Computed values

Ba2ZnZrS5 in Cm, #8
functional: r²SCAN
formation energy: -1.89 eV/atom

InMoO4(O2) in C2/c, #15
functional: r2SCAN+rVV10
formation energy: -1.47 eV/atom